{"compound": "trigonal Zn3MgSe2Te2", "space_group": "P3m1, #156", "system": "(0001) biaxial strain, ε = +1.6%", "method": "DFT-PBEsol", "lattice constant a [Å]": 4.246, "lattice constant c [Å]": 27.37, "density [g/cm³]": 4.923, "mean distance to the nearest neighbour [Å]": 2.538, "shortest distance from Te to its first shell of neighbours [Å]": 2.614, "longest distance from Te to its first shell of neighbours [Å]": 2.792}
{"compound": "orthorhombic lanthanum scandate", "space_group": "Pnma, #62", "system": "(001) biaxial strain, ε = +2%", "method": "PET-OMat-S (machine-learned potential)", "energy relative to the unstrained cell [meV/atom]": 8.165, "mean in-plane stress, positive in tension [GPa]": 4.530}
{"compound": "monoclinic GaMn2Li3O6", "space_group": "C2/m, #12", "method": "PBE+U", "largest spin moment on one atom [μB]": 3.820}
{"compound": "orthorhombic Zn2CdMgO4", "space_group": "Ima2, #46", "method": "DFT-PBEsol", "formation energy [eV/atom]": -1.63}
{"compound": "hexagonal close-packed nickel", "method": "DFT (LDA)", "remark": "without LO-TO splitting", "highest zone-center phonon frequency [cm-1]": 319}
{"compound": "NaCu3OS", "space_group": "R3m", "method": "DFT-PBE", "remark": "without LO-TO splitting", "highest zone-center phonon frequency [cm-1]": 556}
{"compound": "tetragonal AlCuCoW", "space_group": "P4mm, #99", "system": "[100] axis strained uniaxially by +2%", "method": "EAM (force field)", "volume [Å³/atom]": 13.9}
{"compound": "rhombohedral Ga3Al4As7", "space_group": "R3m, #160", "system": "R3m ordering, 43% unlike pairs", "method": "GFN1-xTB (tight binding)", "remark": "doubtful: it includes the strain energy of another functional's geometry", "energy relative to the R3m order with 14% unlike pairs [meV/atom]": -13.95}
{"compound": "GaNaSSe", "system": "ultrathin sheet, in the unit cell of InGaSSe", "method": "PBE+SOC", "density of states within about 0.2 eV of the Fermi level [states/eV per atom]": 1.371}
{"compound": "MoFeB", "space_group": "Fmmm", "method": "DFT-PBEsol", "net magnetic moment [μB/atom]": 0.00}
{"compound": "tetragonal Al2Os", "space_group": "I4/mmm, #139", "system": "(001) biaxial strain, ε = +0.8%", "method": "DFT-r2SCAN", "volume [Å³/atom]": 13.9}
{"compound": "Li2HfMoO4", "space_group": "P-6m2", "method": "DFT-r2SCAN", "remark": "doubtful: it includes the strain energy of another functional's geometry", "formation energy [eV/atom]": -2.26}
{"compound": "hexagonal SbTaC2", "space_group": "P63mc, #186", "method": "PBE+D3(BJ)", "formation energy [eV/atom]": 0.68}
{"compound": "hexagonal manganese sulfide (MnS)", "space_group": "P63/mmc, #194", "system": "shear strain of +3.38% between the [1-100] and [0001] directions", "method": "WC", "net magnetic moment [μB/atom]": 0.00}
{"compound": "cubic AlB3P4", "space_group": "P-43m, #215", "system": "[111] axis strained uniaxially by +1.5%", "method": "DFT-PBE", "mean electron effective mass [m_e]": 0.38}
{"compound": "hexagonal HfSiC2", "space_group": "P63mc, #186", "system": "(0001) biaxial strain, ε = +1.6%", "method": "DFT-PBEsol", "remark": "without LO-TO splitting", "highest zone-center phonon frequency [cm-1]": 831}
{"compound": "hexagonal ordered Si0.5Sn0.5", "space_group": "P63mc, #186", "method": "GFN1-xTB (tight binding)", "elastic constant C44 [GPa]": 18.49, "Poisson's ratio (Hill average)": 0.346, "Vickers hardness (empirical estimate) [GPa]": 3.305, "longitudinal speed of sound in a polycrystal [km/s]": 4.575, "transverse speed of sound in a polycrystal [km/s]": 2.222, "elastic Debye temperature [K]": 246.3}
{"compound": "tetragonal ScCsTl2F6", "space_group": "I4/m, #87", "system": "at a pressure of 2 GPa", "method": "DFT-PBEsol", "volume [Å³/atom]": 18.8}
{"compound": "hexagonal Zr3Si3N8", "space_group": "P-6, #174", "method": "DFT-PBE", "shear modulus (Hill average) [GPa]": 37.31, "Young's modulus (Hill average) [GPa]": 102.9, "elastic constant C11 [GPa]": 194.3, "elastic constant C12 [GPa]": 134.9, "elastic constant C13 [GPa]": 81.51}
{"compound": "trigonal AlIn2P2As", "space_group": "P3m1, #156", "method": "BLYP", "elastic constant C33 [GPa]": 111.1, "elastic constant C44 [GPa]": 28.28, "Poisson's ratio (Hill average)": 0.245, "Vickers hardness (empirical estimate) [GPa]": 4.863, "longitudinal speed of sound in a polycrystal [km/s]": 4.864, "transverse speed of sound in a polycrystal [km/s]": 2.826}
{"compound": "monoclinic Al5Cu3", "space_group": "Pm, #6", "method": "MACE-MPA-0 (machine-learned potential)", "volume [Å³/atom]": 14.3}
{"compound": "SnGeO4", "space_group": "Pmn21", "system": "+4.5% uniaxial strain along [100]", "method": "GLLB-SC", "theoretical smallest direct gap [eV]": 2.595}
{"compound": "rhombohedral Sc2Ge3Te6", "space_group": "R3m, #160", "method": "DFT-PBEsol", "density of states within about 0.4 eV of the Fermi level [states/eV per atom]": 0.237}
{"compound": "monoclinic WTa3Hf2C6", "space_group": "C2, #5", "system": "[100] axis strained uniaxially by +1%", "method": "DFT-PBE", "longest distance from C to its first shell of neighbours [Å]": 2.289, "mean transverse strain [%]": -0.239}
{"compound": "monoclinic YIn2ScN4", "space_group": "C2/m, #12", "method": "DFT-r2SCAN", "remark": "doubtful", "hole mass (harmonic mean over directions) [m_e]": 0.436}
{"compound": "tetragonal GaSrLiP2", "space_group": "I-4m2, #119", "method": "DFT-PBEsol", "lowest optical phonon at the zone centre (negative if imaginary) [cm⁻¹]": 83.00}
{"compound": "rhombohedral CoLaS3", "space_group": "R3m, #160", "system": "at a pressure of 4.5 GPa", "method": "DFT-PBE", "theoretical band gap [eV]": 0.00}
{"compound": "tetragonal Al2IrTi", "space_group": "I4/mmm, #139", "method": "DFT-PBEsol", "remark": "doubtful: it includes the strain energy of another functional's geometry", "formation energy [eV/atom]": -0.60}
{"compound": "tetragonal RuHfCa2O6", "space_group": "I4/m, #87", "method": "MACE-MPA-0 (machine-learned potential)", "volume [Å³/atom]": 12.5}
{"compound": "Rb2WO4", "space_group": "C2/m", "system": "+2.25% biaxial strain in the (001) plane", "method": "DFT-PBE", "theoretical band gap [eV]": 4.64}
{"compound": "orthorhombic Zr3Pb2SrO9", "space_group": "Amm2, #38", "method": "revPBE", "remark": "doubtful: it includes the strain energy of another functional's geometry", "formation energy [eV/atom]": -2.60}
{"compound": "monoclinic VTiO4", "space_group": "Pc, #7", "method": "PET-OMat-S (machine-learned potential)", "bulk modulus [GPa]": 172}